First-principles data

Calculations on the aqueous cleavage of the Ti-N bond of Ti(NH2)3-NHTi(NH2)3 (a cluster model of a nitrogen-rich nitride of Ti) by HF2⁻ (3 additional explicit water molecules, 1 M etchant, pathway in which the metal first binds the incoming group) with ωB97M-V/SMD//B3LYP-D4 (remark: this method missed its lab check; the metal has fewer neighbors than in many solids, so may react far more easily than its film; the metal may hold too few waters; ωB97M-V's barriers on metals are below measured ones; forms with a further bridge, which can be much lower, were left out) yield a gas-phase electronic part of the Gibbs energy barrier at 25 °C of -39.2 kJ/mol, a continuum solvation part of the Gibbs energy barrier at 25 °C of 95.6 kJ/mol, a zero-point part of the Gibbs energy barrier at 25 °C of -11.9 kJ/mol, a thermal enthalpy part of the Gibbs energy barrier at 25 °C of -0.4 kJ/mol and an entropic (-TΔS) part of the Gibbs energy barrier at 25 °C of 1.4 kJ/mol.
Calculations on Si-N bond scission by aqueous HF in Si(NHSiH<sub>3</sub>)(OH)<sub>2</sub>-NHSiH<sub>3</sub> (a model cluster for Si3N4) (3 extra explicit H2O, [etchant] = 1 M, associative pathway) with ωB97M-V/SMD//B3LYP-D4 (remark: this method missed its lab check; another path, with a much lower barrier, may be taken instead; ωB97M-V's Si-N barriers are far below those from measured etch rates) yield a gas-phase electronic part of the Gibbs energy barrier at 25 °C of -24.6 kJ/mol, a continuum solvation part of the Gibbs energy barrier at 25 °C of 9.3 kJ/mol, a zero-point part of the Gibbs energy barrier at 25 °C of 14.0 kJ/mol, a thermal enthalpy part of the Gibbs energy barrier at 25 °C of -0.9 kJ/mol and an entropic (-TΔS) part of the Gibbs energy barrier at 25 °C of 54.5 kJ/mol.
With ωB97M-V/SMD//B3LYP-D4, we obtain for aqueous-phase OH⁻ attack cleaving the Si–O linkage of a SiF<sub>3</sub>-OAs(OH)<sub>2</sub> cluster representing arsenic-doped oxide (3 extra explicit H2O, [etchant] = 1 M, associative pathway) (remark: this method missed its lab check) a gas-phase electronic part of the Gibbs energy barrier at 25 °C of 143.3 kJ/mol, a continuum solvation part of the Gibbs energy barrier at 25 °C of -77.0 kJ/mol, a zero-point part of the Gibbs energy barrier at 25 °C of -9.9 kJ/mol, a thermal enthalpy part of the Gibbs energy barrier at 25 °C of -7.5 kJ/mol and an entropic (-TΔS) part of the Gibbs energy barrier at 25 °C of 16.4 kJ/mol.
Calculations on the aqueous cleavage of the Sn-O bond of Sn(OH)3-OSn(OH)3 (a cluster model of SnO2) by acid hydrolysis with H3O⁺ (1 further explicit water, etchant at 1 mol/L, hydrolysis) with ωB97M-V/SMD//B3LYP-D4 (remark: this method missed its lab check; the metal has fewer neighbors than in many solids, so may react far more easily than its film; the metal may hold too few waters; with so few waters the separated reactants lie too high, so the etchant seems too reactive; ωB97M-V's barriers on metals are below measured ones; forms with a further bridge, which can be much lower, were left out) yield a gas-phase electronic part of the Gibbs energy barrier at 25 °C of 103.7 kJ/mol, a continuum solvation part of the Gibbs energy barrier at 25 °C of -72.5 kJ/mol, a zero-point part of the Gibbs energy barrier at 25 °C of 2.8 kJ/mol, a thermal enthalpy part of the Gibbs energy barrier at 25 °C of -1.3 kJ/mol and an entropic (-TΔS) part of the Gibbs energy barrier at 25 °C of 2.1 kJ/mol.
With ωB97M-V/SMD//B3LYP-D4, we obtain for the aqueous cleavage of the Ga-O bond of Ga(OH)2(H2O)-OGa(OH)2(H2O) (a cluster model of Ga2O3) by OH⁻ (3 further explicit waters, etchant at 1 mol/L, hydrolysis) (remark: this method missed its lab check; the metal has fewer neighbors than in many solids, so may react far more easily than its film; the metal may hold too few waters; ωB97M-V's barriers on metals are below measured ones; forms with a further bridge, which can be much lower, were left out) a gas-phase electronic part of the Gibbs energy barrier at 25 °C of 17.1 kJ/mol, a continuum solvation part of the Gibbs energy barrier at 25 °C of 11.4 kJ/mol, a zero-point part of the Gibbs energy barrier at 25 °C of -3.1 kJ/mol, a thermal enthalpy part of the Gibbs energy barrier at 25 °C of -2.3 kJ/mol and an entropic (-TΔS) part of the Gibbs energy barrier at 25 °C of 5.0 kJ/mol.
With ωB97M-V/SMD//B3LYP-D4, we obtain for the aqueous cleavage of the Ge-Ge bond of GeH(GeH3)F-GeH3 (a cluster model of germanium) by F⁻ (3 further explicit waters, etchant at 1 mol/L, associative path) (remark: this method missed its lab check; ωB97M-V's barriers for Ge and SiGe are far above those from measured etch rates) a gas-phase electronic part of the Gibbs energy barrier at 25 °C of -18.9 kJ/mol, a continuum solvation part of the Gibbs energy barrier at 25 °C of 86.3 kJ/mol, a zero-point part of the Gibbs energy barrier at 25 °C of -2.7 kJ/mol, a thermal enthalpy part of the Gibbs energy barrier at 25 °C of -3.8 kJ/mol and an entropic (-TΔS) part of the Gibbs energy barrier at 25 °C of 64.8 kJ/mol.
Calculations on the reaction of Si(OH)<sub>3</sub>–OSi(OH)<sub>3</sub> (model compound for SiO<sub>2</sub>) with H<sub>3</sub>PO<sub>4</sub> and the H<sub>3</sub>O⁺ ion that cleaves the Si–O linkage in water (microsolvated by 3 additional H2O, c(preassociated etchant) = 1 mol/L, associative path) with ωB97M-V/SMD//B3LYP-D4 (remark: this method missed its lab check) yield a gas-phase electronic part of the Gibbs energy barrier at 25 °C of -40.0 kJ/mol, a continuum solvation part of the Gibbs energy barrier at 25 °C of 37.8 kJ/mol, a zero-point part of the Gibbs energy barrier at 25 °C of 3.2 kJ/mol, a thermal enthalpy part of the Gibbs energy barrier at 25 °C of -6.0 kJ/mol and an entropic (-TΔS) part of the Gibbs energy barrier at 25 °C of 70.1 kJ/mol.
With ωB97M-V/SMD//B3LYP-D4, we obtain for the aqueous cleavage of the Si-Si bond of Si(OH)3-SiH3 (a cluster model of silicon) by HF with acetic acid (3 further explicit waters, etchant at 1 mol/L, its parts already together, associative path) (remark: this method missed its lab check) a gas-phase electronic part of the Gibbs energy barrier at 25 °C of 32.2 kJ/mol, a continuum solvation part of the Gibbs energy barrier at 25 °C of -21.9 kJ/mol, a zero-point part of the Gibbs energy barrier at 25 °C of 6.4 kJ/mol, a thermal enthalpy part of the Gibbs energy barrier at 25 °C of 0.2 kJ/mol and an entropic (-TΔS) part of the Gibbs energy barrier at 25 °C of 51.3 kJ/mol.
Calculations on cleavage by HF in water of the Si–N bond of a corner Si(OH)-NH unit in the silicon nitride cage cluster Si<sub>4</sub>(NH)<sub>6</sub> with its remaining corners capped by H (3 extra explicit H2O, [etchant] = 1 M, associative pathway) with ωB97M-V/SMD//B3LYP-D4 (remark: this method missed its lab check; ωB97M-V's Si-N barriers are far below those from measured etch rates) yield a gas-phase electronic part of the Gibbs energy barrier at 25 °C of 48.1 kJ/mol, a continuum solvation part of the Gibbs energy barrier at 25 °C of -29.9 kJ/mol, a zero-point part of the Gibbs energy barrier at 25 °C of -1.5 kJ/mol, a thermal enthalpy part of the Gibbs energy barrier at 25 °C of 1.0 kJ/mol and an entropic (-TΔS) part of the Gibbs energy barrier at 25 °C of -2.7 kJ/mol.
Calculations on water attack on cluster-modeled SiCN (Si(NH<sub>2</sub>)<sub>3</sub>-CH<sub>2</sub>SiH<sub>3</sub>) with Si-C bond rupture in aqueous solution (neat H₂O, associative path, 3 added explicit H₂O) with ωB97M-V/SMD//B3LYP-D4 (remark: this method missed its lab check; probably overstates the barrier, as another protonated group would leave first) yield a gas-phase electronic part of the Gibbs energy barrier at 25 °C of 105.6 kJ/mol, a continuum solvation part of the Gibbs energy barrier at 25 °C of 12.3 kJ/mol, a zero-point part of the Gibbs energy barrier at 25 °C of 2.6 kJ/mol, a thermal enthalpy part of the Gibbs energy barrier at 25 °C of -7.9 kJ/mol and an entropic (-TΔS) part of the Gibbs energy barrier at 25 °C of 18.3 kJ/mol.
With ωB97M-V/SMD//B3LYP-D4, we obtain for HCl-mediated In–N bond scission in the InN model cluster In(OH)<sub>2</sub>(H<sub>2</sub>O)-NH<sub>2</sub> in water (3 extra explicit H2O, [preassociated etchant] = 1 M, via initial coordination of the entering group to the metal) (remark: this method missed its lab check; the metal has fewer neighbors than in many solids, so may react far more easily than its film; the metal may hold too few waters; ωB97M-V's barriers on metals are below measured ones) a gas-phase electronic part of the Gibbs energy barrier at 25 °C of 32.4 kJ/mol, a continuum solvation part of the Gibbs energy barrier at 25 °C of 20.5 kJ/mol, a zero-point part of the Gibbs energy barrier at 25 °C of -4.5 kJ/mol, a thermal enthalpy part of the Gibbs energy barrier at 25 °C of -0.8 kJ/mol and an entropic (-TΔS) part of the Gibbs energy barrier at 25 °C of 0.2 kJ/mol.
Calculations on the aqueous cleavage of the Si-O bond of Si(OH)2-O in the ring Si(OH)2O(Si(OH)2O)3 (a cluster model of SiO2) by H3PO4 (3 extra explicit H2O, [etchant] = 1 M, associative pathway) with ωB97M-V/SMD//B3LYP-D4 (remark: this method missed its lab check) yield a gas-phase electronic part of the Gibbs energy barrier at 25 °C of 74.2 kJ/mol, a continuum solvation part of the Gibbs energy barrier at 25 °C of -12.5 kJ/mol, a zero-point part of the Gibbs energy barrier at 25 °C of -2.0 kJ/mol, a thermal enthalpy part of the Gibbs energy barrier at 25 °C of -3.0 kJ/mol and an entropic (-TΔS) part of the Gibbs energy barrier at 25 °C of 7.1 kJ/mol.
Calculations on the Si–O bond-breaking step in the wet etching of SiO<sub>2</sub> (modeled by the SiF<sub>3</sub>-OSi(OH)<sub>3</sub> cluster) by aqueous HO<sub>2</sub>⁻ with retention of the etchant's O–O bond (3 extra explicit H2O, [etchant] = 1 M, associative pathway) with ωB97M-V/SMD//B3LYP-D4 (remark: this method missed its lab check) yield a gas-phase electronic part of the Gibbs energy barrier at 25 °C of 137.6 kJ/mol, a continuum solvation part of the Gibbs energy barrier at 25 °C of -81.5 kJ/mol, a zero-point part of the Gibbs energy barrier at 25 °C of -7.4 kJ/mol, a thermal enthalpy part of the Gibbs energy barrier at 25 °C of -7.1 kJ/mol and an entropic (-TΔS) part of the Gibbs energy barrier at 25 °C of 16.8 kJ/mol.
With ωB97M-V/SMD//B3LYP-D4, we obtain for the aqueous cleavage of the Si-O bond of Si(CH=CH2)(OH)2-OSiH3 (a cluster model of a low-k film or a silane's monolayer) by water (helped by H3PO4) (3 further explicit waters, etchant at 1 mol/L, associative path) (remark: this method missed its lab check) a gas-phase electronic part of the Gibbs energy barrier at 25 °C of -53.3 kJ/mol, a continuum solvation part of the Gibbs energy barrier at 25 °C of 69.8 kJ/mol, a zero-point part of the Gibbs energy barrier at 25 °C of 7.5 kJ/mol, a thermal enthalpy part of the Gibbs energy barrier at 25 °C of -8.4 kJ/mol and an entropic (-TΔS) part of the Gibbs energy barrier at 25 °C of 74.8 kJ/mol.
Calculations on F⁻-induced Si–N bond scission in Si(NH<sub>2</sub>)<sub>2</sub>F-NHSiH<sub>3</sub> (a cluster representing silicon nitride) in water (2 extra explicit H2O, [etchant] = 1 M, associative pathway) with ωB97M-V/SMD//B3LYP-D4 (remark: this method missed its lab check; ωB97M-V's Si-N barriers are far below those from measured etch rates) yield a gas-phase electronic part of the Gibbs energy barrier at 25 °C of 103.3 kJ/mol, a continuum solvation part of the Gibbs energy barrier at 25 °C of -26.0 kJ/mol, a zero-point part of the Gibbs energy barrier at 25 °C of -3.9 kJ/mol, a thermal enthalpy part of the Gibbs energy barrier at 25 °C of -0.5 kJ/mol and an entropic (-TΔS) part of the Gibbs energy barrier at 25 °C of 0.8 kJ/mol.
With ωB97M-V/SMD//B3LYP-D4, we obtain for Si–O bond cleavage in Si(OH)F<sub>2</sub>-OSiH<sub>3</sub> (a cluster model of SiO<sub>2</sub>) by HF<sub>2</sub>⁻ in aqueous solution (2 extra explicit H2O, [etchant] = 1 M, associative pathway) (remark: this method missed its lab check) a gas-phase electronic part of the Gibbs energy barrier at 25 °C of 92.6 kJ/mol, a continuum solvation part of the Gibbs energy barrier at 25 °C of -47.5 kJ/mol, a zero-point part of the Gibbs energy barrier at 25 °C of -10.2 kJ/mol, a thermal enthalpy part of the Gibbs energy barrier at 25 °C of -4.5 kJ/mol and an entropic (-TΔS) part of the Gibbs energy barrier at 25 °C of 9.1 kJ/mol.
With ωB97M-V/SMD//B3LYP-D4, we obtain for the aqueous Sn(OH)<sub>2</sub>F-OSn(OH)<sub>3</sub> + F⁻ reaction (Sn–O cleavage, SnO<sub>2</sub> cluster model) (3 additional explicit water molecules, 1 M etchant, pathway in which the metal first binds the incoming group) (remark: this method missed its lab check; the metal has fewer neighbors than in many solids, so may react far more easily than its film; the metal may hold too few waters; ωB97M-V's barriers on metals are below measured ones; forms with a further bridge, which can be much lower, were left out) a gas-phase electronic part of the Gibbs energy barrier at 25 °C of 14.8 kJ/mol, a continuum solvation part of the Gibbs energy barrier at 25 °C of 37.1 kJ/mol, a zero-point part of the Gibbs energy barrier at 25 °C of 0.2 kJ/mol, a thermal enthalpy part of the Gibbs energy barrier at 25 °C of -0.4 kJ/mol and an entropic (-TΔS) part of the Gibbs energy barrier at 25 °C of 0.2 kJ/mol.
Calculations on the rupture of the Si–N linkage upon H<sub>2</sub>F<sub>3</sub>⁻ attack on Si(OH)<sub>3</sub>–NHSiH<sub>3</sub> (a molecular model of silicon nitride) in aqueous media (3 extra explicit H2O, [etchant] = 1 M, associative pathway) with ωB97M-V/SMD//B3LYP-D4 (remark: this method missed its lab check; ωB97M-V's Si-N barriers are far below those from measured etch rates) yield a gas-phase electronic part of the Gibbs energy barrier at 25 °C of -27.9 kJ/mol, a continuum solvation part of the Gibbs energy barrier at 25 °C of -0.8 kJ/mol, a zero-point part of the Gibbs energy barrier at 25 °C of 19.7 kJ/mol, a thermal enthalpy part of the Gibbs energy barrier at 25 °C of -3.9 kJ/mol and an entropic (-TΔS) part of the Gibbs energy barrier at 25 °C of 63.8 kJ/mol.
With ωB97M-V/SMD//B3LYP-D4, we obtain for the aqueous oxidation of the Ge-Si bond of GeH2(SiH3)-SiH3 (a cluster model of SiGe) by HO2⁻ (2 further explicit waters, etchant at 1 mol/L, multistep oxidation) (remark: this method missed its lab check; ωB97M-V's barriers for Ge and SiGe are far above those from measured etch rates) a gas-phase electronic part of the Gibbs energy barrier at 25 °C of -106.1 kJ/mol, a continuum solvation part of the Gibbs energy barrier at 25 °C of 96.8 kJ/mol, a zero-point part of the Gibbs energy barrier at 25 °C of 6.7 kJ/mol, a thermal enthalpy part of the Gibbs energy barrier at 25 °C of -1.1 kJ/mol and an entropic (-TΔS) part of the Gibbs energy barrier at 25 °C of 52.5 kJ/mol.
With ωB97M-V/SMD//B3LYP-D4, we obtain for the aqueous cleavage of the Hf-O bond of Hf(OH)3-OZr(OH)3 (a cluster model of doped or mixed HfO2) by HF (3 additional explicit water molecules, 1 M etchant, pathway in which the metal first binds the incoming group) (remark: this method missed its lab check; the metal has fewer neighbors than in many solids, so may react far more easily than its film; the metal may hold too few waters; ωB97M-V's barriers on metals are below measured ones; forms with a further bridge, which can be much lower, were left out) a gas-phase electronic part of the Gibbs energy barrier at 25 °C of 64.3 kJ/mol, a continuum solvation part of the Gibbs energy barrier at 25 °C of 9.5 kJ/mol, a zero-point part of the Gibbs energy barrier at 25 °C of 1.2 kJ/mol, a thermal enthalpy part of the Gibbs energy barrier at 25 °C of -4.7 kJ/mol and an entropic (-TΔS) part of the Gibbs energy barrier at 25 °C of 8.2 kJ/mol.
With ωB97M-V/SMD//B3LYP-D4, we obtain for the aqueous cleavage of the Ge-H bond of Ge(OH)3-H by HF (3 further explicit waters, etchant at 1 mol/L, associative path) (remark: this method missed its lab check; ωB97M-V's barriers for Ge and SiGe are far above those from measured etch rates) a gas-phase electronic part of the Gibbs energy barrier at 25 °C of 41.7 kJ/mol, a continuum solvation part of the Gibbs energy barrier at 25 °C of 25.3 kJ/mol, a zero-point part of the Gibbs energy barrier at 25 °C of 4.7 kJ/mol, a thermal enthalpy part of the Gibbs energy barrier at 25 °C of -0.5 kJ/mol and an entropic (-TΔS) part of the Gibbs energy barrier at 25 °C of 50.2 kJ/mol.
With ωB97M-V/SMD//B3LYP-D4, we obtain for HF-mediated W–O bond scission in the WO<sub>3</sub> model cluster WO<sub>2</sub>(OH)-OWO<sub>2</sub>OH in water (3 additional explicit water molecules, 1 M etchant, pathway in which the metal first binds the incoming group) (remark: this method missed its lab check; the metal has fewer neighbors than in many solids, so may react far more easily than its film; the metal may hold too few waters; ωB97M-V's barriers on metals are below measured ones; forms with a further bridge, which can be much lower, were left out) a gas-phase electronic part of the Gibbs energy barrier at 25 °C of 45.5 kJ/mol, a continuum solvation part of the Gibbs energy barrier at 25 °C of 8.0 kJ/mol, a zero-point part of the Gibbs energy barrier at 25 °C of -6.0 kJ/mol, a thermal enthalpy part of the Gibbs energy barrier at 25 °C of -1.7 kJ/mol and an entropic (-TΔS) part of the Gibbs energy barrier at 25 °C of 0.7 kJ/mol.
With ωB97M-V/SMD//B3LYP-D4, we obtain for water attack on cluster-modeled SiBN (B(OH)<sub>2</sub>-NHSiH<sub>3</sub>) with B-N bond rupture in aqueous solution (neat H₂O, associative path, 3 added explicit H₂O) (remark: this method missed its lab check) a gas-phase electronic part of the Gibbs energy barrier at 25 °C of 28.2 kJ/mol, a continuum solvation part of the Gibbs energy barrier at 25 °C of 10.4 kJ/mol, a zero-point part of the Gibbs energy barrier at 25 °C of -2.7 kJ/mol, a thermal enthalpy part of the Gibbs energy barrier at 25 °C of -6.3 kJ/mol and an entropic (-TΔS) part of the Gibbs energy barrier at 25 °C of 56.1 kJ/mol.
Calculations on the aqueous oxidation of the Ge-Ge bond of GeH2(GeH3)-GeH3 (a cluster model of germanium) by H2O2 with HCl (3 further explicit waters, etchant at 1 mol/L, its parts already together, one-step oxidation) with ωB97M-V/SMD//B3LYP-D4 (remark: this method missed its lab check; probably too high, as this functional overestimates saddles with a long O-O bond; ωB97M-V's barriers for Ge and SiGe are far above those from measured etch rates) yield a gas-phase electronic part of the Gibbs energy barrier at 25 °C of 94.2 kJ/mol, a continuum solvation part of the Gibbs energy barrier at 25 °C of 9.1 kJ/mol, a zero-point part of the Gibbs energy barrier at 25 °C of -1.0 kJ/mol, a thermal enthalpy part of the Gibbs energy barrier at 25 °C of 1.6 kJ/mol and an entropic (-TΔS) part of the Gibbs energy barrier at 25 °C of 51.2 kJ/mol.
Calculations on the SiON wet-etch step in which HF<sub>2</sub>⁻ cleaves the Si-O bond of the model cluster Si(OSiH<sub>3</sub>)<sub>2</sub>(NH<sub>2</sub>)-OSiH<sub>3</sub> in water (3 extra explicit H2O, [etchant] = 1 M, associative pathway) with ωB97M-V/SMD//B3LYP-D4 (remark: this method missed its lab check; probably overstates the barrier, as another protonated group would leave first) yield a gas-phase electronic part of the Gibbs energy barrier at 25 °C of 50.8 kJ/mol, a continuum solvation part of the Gibbs energy barrier at 25 °C of 23.2 kJ/mol, a zero-point part of the Gibbs energy barrier at 25 °C of -2.9 kJ/mol, a thermal enthalpy part of the Gibbs energy barrier at 25 °C of -2.3 kJ/mol and an entropic (-TΔS) part of the Gibbs energy barrier at 25 °C of 5.0 kJ/mol.
With ωB97M-V/SMD//B3LYP-D4, we obtain for the Si-Br cleavage reaction between the OH⁻ anion and halogen-etched silicon in aqueous media (cluster model: SiH(SiH<sub>3</sub>)<sub>2</sub>-Br) (adduct-free direct pathway, 1 M etchant, 3 added explicit waters) (remark: this method missed its lab check; rough, as its top isn't a saddle) a gas-phase electronic part of the Gibbs energy barrier at 25 °C of -65.4 kJ/mol, a continuum solvation part of the Gibbs energy barrier at 25 °C of 41.0 kJ/mol, a zero-point part of the Gibbs energy barrier at 25 °C of 6.6 kJ/mol, a thermal enthalpy part of the Gibbs energy barrier at 25 °C of 0.3 kJ/mol and an entropic (-TΔS) part of the Gibbs energy barrier at 25 °C of 52.0 kJ/mol.
With ωB97M-V/SMD//B3LYP-D4, we obtain for the aqueous cleavage of the Ga-As bond of Ga(OH)2(H2O)-AsH2 (a cluster model of GaAs) by H3PO4 (4 further explicit waters, etchant at 1 mol/L, a path on which the metal first binds the new group) (remark: this method missed its lab check; the metal has fewer neighbors than in many solids, so may react far more easily than its film; the metal may hold too few waters; ωB97M-V's barriers on metals are below measured ones) a gas-phase electronic part of the Gibbs energy barrier at 25 °C of 170.0 kJ/mol, a continuum solvation part of the Gibbs energy barrier at 25 °C of -79.9 kJ/mol, a zero-point part of the Gibbs energy barrier at 25 °C of -11.3 kJ/mol, a thermal enthalpy part of the Gibbs energy barrier at 25 °C of -2.0 kJ/mol and an entropic (-TΔS) part of the Gibbs energy barrier at 25 °C of 4.7 kJ/mol.
Calculations on the aqueous cleavage of the Si-O bond of Si(OSi(OH)3)2(OH)-OSi(OH)3 (a cluster model of SiO2) by HF with H3O⁺ (3 further explicit waters, etchant at 1 mol/L, its parts already together, associative path) with ωB97M-V/SMD//B3LYP-D4 (remark: this method missed its lab check) yield a gas-phase electronic part of the Gibbs energy barrier at 25 °C of -140.9 kJ/mol, a continuum solvation part of the Gibbs energy barrier at 25 °C of 119.2 kJ/mol, a zero-point part of the Gibbs energy barrier at 25 °C of 20.1 kJ/mol, a thermal enthalpy part of the Gibbs energy barrier at 25 °C of -4.5 kJ/mol and an entropic (-TΔS) part of the Gibbs energy barrier at 25 °C of 69.9 kJ/mol.
With ωB97M-V/SMD//B3LYP-D4, we obtain for the aqueous cleavage of the Si-H bond of SiHF2-H by HF2⁻ (3 further explicit waters, etchant at 1 mol/L, associative path) (remark: this method missed its lab check) a gas-phase electronic part of the Gibbs energy barrier at 25 °C of 90.6 kJ/mol, a continuum solvation part of the Gibbs energy barrier at 25 °C of -55.0 kJ/mol, a zero-point part of the Gibbs energy barrier at 25 °C of -1.8 kJ/mol, a thermal enthalpy part of the Gibbs energy barrier at 25 °C of -4.7 kJ/mol and an entropic (-TΔS) part of the Gibbs energy barrier at 25 °C of 11.4 kJ/mol.
With ωB97M-V/SMD//B3LYP-D4, we obtain for Ta-O scission by HOAc (aqueous, Ta<sub>2</sub>O<sub>5</sub> modeled as the cluster TaO(OH)<sub>2</sub>-OTaO(OH)<sub>2</sub>) (3 additional explicit water molecules, 1 M etchant, pathway in which the metal first binds the incoming group) (remark: this method missed its lab check; the metal has fewer neighbors than in many solids, so may react far more easily than its film; the metal may hold too few waters; ωB97M-V's barriers on metals are below measured ones; forms with a further bridge, which can be much lower, were left out) a gas-phase electronic part of the Gibbs energy barrier at 25 °C of 50.8 kJ/mol, a continuum solvation part of the Gibbs energy barrier at 25 °C of 23.1 kJ/mol, a zero-point part of the Gibbs energy barrier at 25 °C of 0.0 kJ/mol, a thermal enthalpy part of the Gibbs energy barrier at 25 °C of -3.2 kJ/mol and an entropic (-TΔS) part of the Gibbs energy barrier at 25 °C of 6.1 kJ/mol.
With ωB97M-V/SMD//B3LYP-D4, we obtain for the F⁻-promoted hydrolytic rupture of the silicon–silicon bond in a Si(SiH<sub>3</sub>)(OH)<sub>2</sub>-SiH<sub>3</sub> cluster representing silicon in aqueous medium (3 extra explicit H2O, [etchant] = 1 M, associative pathway) (remark: this method missed its lab check) a gas-phase electronic part of the Gibbs energy barrier at 25 °C of -14.4 kJ/mol, a continuum solvation part of the Gibbs energy barrier at 25 °C of 24.0 kJ/mol, a zero-point part of the Gibbs energy barrier at 25 °C of 3.6 kJ/mol, a thermal enthalpy part of the Gibbs energy barrier at 25 °C of -2.4 kJ/mol and an entropic (-TΔS) part of the Gibbs energy barrier at 25 °C of 59.7 kJ/mol.
With ωB97M-V/SMD//B3LYP-D4, we obtain for Ge–Si bond cleavage in Ge(SiH<sub>3</sub>)(OH)<sub>2</sub>-SiH<sub>3</sub> (SiGe cluster model) by HF with HCl in aqueous solution (microsolvated by 3 additional H2O, c(preassociated etchant) = 1 mol/L, associative path) (remark: this method missed its lab check; ωB97M-V's barriers for Ge and SiGe are far above those from measured etch rates) a gas-phase electronic part of the Gibbs energy barrier at 25 °C of 145.3 kJ/mol, a continuum solvation part of the Gibbs energy barrier at 25 °C of 22.5 kJ/mol, a zero-point part of the Gibbs energy barrier at 25 °C of -13.3 kJ/mol, a thermal enthalpy part of the Gibbs energy barrier at 25 °C of 0.0 kJ/mol and an entropic (-TΔS) part of the Gibbs energy barrier at 25 °C of 0.8 kJ/mol.